According to DFT-PBEsol, InI (indium(I) iodide) (space group Cmcm) (-1.6% uniaxial strain along [010]) has an electron effective mass of 0.19 m₀.

According to DFT-PBEsol, PbF2 (lead fluoride) (space group P2_12_12_1) has an electron effective mass of 0.72 m₀.

According to DFT-r2SCAN, In5Al3N8 (space group C2/m) (+1% biaxial strain in the (010) plane, other dimensions held) has an electron effective mass of 0.16 m₀.

According to DFT (LDA), rutile ZnF2 (space group P42/mnm) (+1.6% biaxial strain in the (001) plane) has an electron effective mass of 0.43 m₀.

At the LDA (VWN) level, NaSbS2 (space group R-3m) shows an electron effective mass of 0.23 m₀.

According to DFT-PBE, Sc2GaAlN4 (space group P3m1) has an electron effective mass of 0.34 m₀.

Experiment gives unstrained In2O3 (cubic, Ia-3) an electron mass of 0.3 m_e. According to RPBE, In2O3 (indium oxide) (space group P3_121) (+1% biaxial strain in the (11-20) plane) has an electron effective mass of 0.12 m₀.

At the DFT-PBE level, CaF2 (space group Fm-3m) (+1% biaxial strain in the (001) plane) shows an electron effective mass of 0.55 m₀.

At the DFT-PBEsol level, cristobalite-like boron phosphate (+1.6% biaxial strain in the (001) plane) shows an electron effective mass of 0.58 m₀.

According to WC, HfGeO4 (hafnium germanate) (space group Cmmm) has an electron effective mass of 0.32 m₀.

At the GLLB-SC level, CdZnTe2 (space group R3m) (+2% uniaxial strain along [11-20], other dimensions held) shows an electron effective mass of 0.08 m₀.

At the DFT-PBEsol level, rhombohedral aluminum carbide (+4.5% biaxial strain in the (0001) plane, other dimensions held) shows an electron effective mass of 0.30 m₀.

In the lab, SiC (P63mc) shows an electron mass of 0.36 m_e (4H, 300 K). At the DFT-PBEsol level, 4H-silicon carbide shows an electron effective mass of 0.35 m₀.

At the mBJ level, MgPb4S3Se2 (space group Cm) (+4.5% shear strain between [001] and [010]) shows an electron effective mass of 0.28 m₀.

According to DFT-r2SCAN, zinc-blende GeC (space group F-43m) has an electron effective mass of 0.32 m₀.

At the DFT (LDA) level, Cd4Mg2SeS5 (space group P3m1) shows an electron effective mass of 0.15 m₀.

According to DFT-PBEsol, Zr3HfO8 (space group P-4m2) (-2% biaxial strain in the (001) plane) has an electron effective mass of 0.86 m₀.

According to r2SCAN+rVV10, Sn3GeO8 (space group Cmmm) has an electron effective mass of 0.21 m₀.

At the vdW-DF-cx level, w-boron nitride (+1.6% biaxial strain in the (11-20) plane) shows an electron effective mass of 0.42 m₀.

According to DFT-PBEsol, CaZrO2I2 (space group P4mm) (at 0.5 GPa) has an electron effective mass of 0.75 m₀.

At the DFT-PBEsol level, ZnCdGe2O6 (space group R3) shows an electron effective mass of 0.19 m₀.

At the DFT-PBE level, Sc2InN3 (space group P-3m1) (+2.4% shear strain between [0001] and [1-100]) (remark: doubtful) shows an electron effective mass of 0.37 m₀.

According to DFT-PBEsol, a sheet of SnS2 (tin disulfide) has an electron effective mass of 0.37 m₀.

Measurements on ZnSe (zincblende, F-43m) find an electron mass of 0.14 m_e (300 K). At the DFT-PBEsol level, hexagonal zinc selenide shows an electron effective mass of 0.10 m₀.

According to DFT (LDA), a sheet of AuCl (gold(I) chloride) has an electron effective mass of 2.75 m₀.

According to DFT-PBE, CdNaAgSnSe4 (space group C2) (at 2 GPa) has an electron effective mass of 0.17 m₀.

According to DFT-PBEsol, GaAl2As3 (space group I-4m2) (+2% uniaxial strain along [001], other dimensions held) has an electron effective mass of 0.08 m₀.

According to DFT-r2SCAN, GaAlN2 (space group P3m1) (-1.6% biaxial strain in the (0001) plane) has an electron effective mass of 0.28 m₀.

According to rSCAN, TiSiO4 (titanium orthosilicate) (space group Cmmm) has an electron effective mass of 0.90 m₀.

According to DFT-PBEsol, β-NaFeO2-type lithium gallium selenide has an electron effective mass of 0.24 m₀.

At the DFT-PBEsol level, YGaAl2N4 (space group C2/m) (-1% uniaxial strain along [100]) shows an electron effective mass of 0.44 m₀.

According to LDA+U, sulvanite-type Cu3TaSe4 (space group P-43m) (+2.4% uniaxial strain along [111], other dimensions held) has an electron effective mass of 0.98 m₀.